Simulation summary

| compound | symmetry | case | method | remark | result |
|---|---|---|---|---|---|
| adsorbed MoF₃ on silicon-terminated MoSi₂(10-11) (hexagonal polymorph) | - | - | optB88-vdW//rev-vdW-DF2 | the same calculation in rev-vdW-DF2 missed its lab check on binding energies; the surface itself rearranges; a bond is so stretched that an adsorbate may be little more than its pieces; some starts fell apart, so it may be short-lived | harmonic Gibbs free energy of adsorption at 10 Pa and 200 °C -2.50 eV; harmonic Gibbs free energy of adsorption at 10 Pa and 300 °C -2.22 eV; harmonic Gibbs free energy of adsorption at 10 Pa and 400 °C -1.95 eV |
| amorphous Ga-Zn mixed oxide with a molar Ga-to-Zn ratio of 1:2 | - | O atom (bonded to 3 Zn at 1.87 to 1.91 Å), pristine, quenched model 1 | r2SCAN | such values missed their lab check; a learned potential made the glass | ¹⁷O quadrupolar coupling constant C_Q 5.02 MHz; EFG tensor asymmetry 0.44 |
| aqueous cleavage of the Si-H bond of Si(SiH3)(NH2)(OH)-H (a cluster model of silicon with nitrogen) by HF | - | 3 added explicit waters, c(etchant) = 1 mol/L, along the associative path | ωB97M-V/SMD//B3LYP-D4 | this method missed its lab check; probably overstates the barrier, as another protonated group would leave first | gas-phase electronic energy term in the Gibbs free energy barrier ΔG‡ at 25 °C 117.9 kJ/mol; continuum solvation contribution to the Gibbs energy of activation at 25 °C -13.6 kJ/mol; ΔZPE term of the free-energy barrier ΔG‡ at 25 °C -13.7 kJ/mol; thermal enthalpy correction to ΔG‡ (excluding ZPE) at 25 °C -4.9 kJ/mol; −TΔS contribution to ΔG‡ at 25 °C 11.9 kJ/mol |
| gas-phase reaction Zn(C2H5)(dmap) → ZnH(C2H5) + CH3N(CH3)CH2C(CH3)O | - | dmap: 1-dimethylamino-2-propoxide | r2SCAN+rVV10//PBE0-D3(BJ) | the same calculation in ωB97M-V missed its lab check on main-group barriers; the saddle lies below the separated products | Eyring activation enthalpy at 298 K (single step) 129.0 kJ/mol |
| Ge(111), with one Cl on each top Ge atom | - | etch step (*Ge)3GeCl + HCl(g) → (*Ge)2GeCl2 + *GeH (HCl breaking the Ge-Ge back bond), 1.25 nm² cell | r2SCAN+rVV10 | not checked against measurements | binding energy of the reactant on the surface before reaction (negative if bound) -0.15 eV; reaction energy ΔE_r from the isolated reactants to the product 1.14 eV |
| nitrogen atom bound to the bare copper(111) surface | - | 1.14 adsorbates per nm² | r2SCAN+rVV10 | this method missed its lab check | energy of adsorption, negative when adsorption is favorable -3.61 eV; ΔE_ads relative to ½ N₂(g) 1.18 eV |
| antipolar orthorhombic (Pbca) HfO2 with Lu on 6.25% of the cation sites and Nb on 6.25% of the cation sites | - | stress-free, one quasi-random Hf28Lu2Nb2O64 cell | PBEsol | not checked against measurements | ΔE relative to the polar Pca2_1 phase -15.2 meV per formula unit |
| hydroxylated α-Al2O3(0001), with 15.3 bridging OH per nm² | - | band of the O-H stretch of weakly hydrogen-bonded OH bonded to two Al and Hf (2 modes per cell) at the reacting site after the step O-H* + O-HfCl3* → (O)2HfCl2* + HCl (earlier: HfCl4 binds at O-H and loses Cl as HCl), 1.4 nm² cell | r2SCAN+rVV10 | such values missed their lab check in r2SCAN+rVV10; the product may have lower forms; rough for a hydrogen-bonded group | anharmonic vibrational frequency in the Morse approximation 3478 cm^-1 |
| an isolated pair of neutral He and Hg atoms | - | lowest electronic state found, spin-unrestricted | scalar-relativistic LDA | unlike r2SCAN's | excess of α over β electrons at an interatomic distance of 0.35 Å 0.00; excess of α over β electrons at an interatomic distance of 0.4 Å 0.00 |
| cubic IrAl | #221 | Al_Ir at the (110) APB, shift vector 1/2[1-11], laterally offset from the ideal fault structure | PBEsol on r2SCAN geometries | not checked against measurements | segregation energy at the site closest to the fault plane (negative = bound) -0.941 eV |
| wurtzite ZnO alloyed with Mg at 33.3% of the cation sites | - | (0001) thin film under +3% biaxial strain, one quasirandom Zn₃₂Mg₁₆O₄₈ supercell, monodomain state | r2SCAN | not checked against measurements | elastic tensor component C11 195 GPa; elastic tensor component C12 106 GPa; elastic tensor component C13 102 GPa; elastic tensor component C33 121 GPa; elastic tensor component C44 53 GPa |
| am-In₂O₃ | - | In atom (bonded to 6 O; to 5 O without the defect; 3.10 Å from the defect) at interstitial H (charge -1; as H on metal; nearest metals In at 1.7 Å, In at 2.0 Å, In at 3.0 Å, In at 3.1 Å and In at 3.1 Å) | HSE06 on r2SCAN geometries | such values missed their lab check, which had only other elements; a learned potential made the glass; usually not the lowest form at this charge; includes a lasting rearrangement of the glass | ¹¹⁵In C_Q 367 MHz |